Simulation summary

HgBe4Se2Te3 in R3m by SevenNet-0 (machine-learned potential) -> incompressibility 57 GPa